DFT results

A Zn atom (bonded to 5 O; 2.80 Å from the defect) at interstitial H (charge -1; as a hydroxyl; nearest metals Ga at 2.6 Å, Zn at 2.6 Å, Zn at 2.8 Å, In at 2.9 Å and In at 3.1 Å) in glassy InGaZnO4 was studied in HSE06 on r2SCAN geometries (remark: such values missed their lab check; a learned potential made the glass; metals trap two of the electrons, and in HSE06 such forms are almost never as stable as charge +1), where its QCC C_Q for Zn-67 equals -22.4 MHz.